Calculated properties

When substitutional nitrogen on the oxygen site (N_O) (site 2 of 6) in magnesium scandium tantalum oxide (MgScTaO₅) [#38] (1 in 30) is calculated with r2SCAN+rVV10, the net magnetic moment of the simulation cell (spin only) is 1 Bohr magnetons and the maximum local spin moment is 0.632 Bohr magnetons. When substitutional phosphorus on the selenium site (P_Se) (site 2 of 4) in indium gallium selenide (InGa₃Se₄) [#25] (1 in 16) is calculated with N12 (remark: doubtful: the moment doesn't fit the electron count, so bands are partly filled on this k-mesh), the net magnetic moment of the simulation cell (spin only) is 0.564 Bohr magnetons and the maximum local spin moment is 0.106 Bohr magnetons.